* Nb2TaHfN4 (space group P3m1, no. 156), P3m1 order with 10% unlike pairs: GGA-PBE energy relative to the P-6m2 order with 40% unlike pairs 3.002 meV/atom